CsCl-type cesium bromide (space group No. 221) / rev-vdW-DF2 / magnetic moment 0.00 μ_B/atom
orthorhombic BrCl5CrMn2 (space group No. 31) / r2SCAN+U / mass density 3.23 g cm⁻³ / energy relative to competing phases 41 meV atom⁻¹
orthorhombic Na4PdSe3 (space group No. 71) / optB86b-vdW / magnetic moment 0.00 μ_B/atom
rhombohedral BiLi4SbTl2 (space group No. 166) / PBE / mean atomic volume 22.6 Å³/atom
Ag3Pd2Mo2Cl13 (space group P-1) / r2SCAN+U+rVV10 / formation energy from the elements -0.84 eV atom⁻¹
tetragonal CoGa5Gd (space group No. 123) / r2SCAN / max. atomic moment 7.08 Bohr magnetons / magnetisation μ_0M 0.00 T / magnitude of the spin polarisation P at the Fermi energy 0.0 % / energetic preference for ferromagnetism over the lowest-lying alternative ordering -21 meV per magnetic atom
orthorhombic BrGeH3 (space group No. 36), scheme: MBD-FI, parts: molecules / PBE+MBD-FI / PBE+MBD-FI volume per atom 17.55 Å³/atom / PBE+MBD-FI lattice energy 42.5 kJ/mol
CsLiBr2 (space group P4/nmm) / r2SCAN+rVV10 / calculated bandgap 4.99 eV
3R-silver chromite / spin-polarised G0W0@HSE06 (with PBE+U's spin-orbit coupling added) / exchange splitting of the conduction band minimum from G0W0 on top of HSE06 including spin-orbit coupling 0.00 eV / SOC-corrected G₀W₀ bandgap (HSE06 starting point) 3.43 eV / E(lowest empty d) − E_CBM (G₀W₀/HSE06 + SOC) 0.24 eV
orthorhombic AsCsO4Pb (space group No. 62), compare: structure / PBEsol against the same structure / PBEsol total energy minus that of the lower structure in the attempt's report 14 meV atom⁻¹
tetragonal As2CuY (space group No. 129) / r2SCAN / magnetic moment 0.00 μ_B/atom
trigonal CaIn2S4 (calcium indium sulfide) (space group No. 164), gap: HSE06, wavelength: 589, thickness: 500 / r2SCAN+rVV10 / calculated E_P at the smallest direct gap 0.58 eV
CuAuI2 (space group Cmme) / r2SCAN+rVV10 / formation energy from the elements -0.09 eV atom⁻¹
trigonal Ba3Hf2O9Sn (space group No. 164) / r2SCAN / mass density 7.93 g cm⁻³ / energy relative to competing phases -1 meV atom⁻¹ / E_coh 6.45 eV atom⁻¹
rhombohedral Ba5F10Mn2Te2 (space group No. 166) / r2SCAN with spin-orbit coupling, self-consistent / MAE per unit volume K in r2SCAN with self-consistent spin-orbit coupling -0.41 MJ/m³ / self-consistent r2SCAN magnetic anisotropy energy per magnetic atom -0.552 meV
tetragonal HfNbTe (space group No. 129) / r2SCAN+rVV10 / calculated bandgap 0.00 eV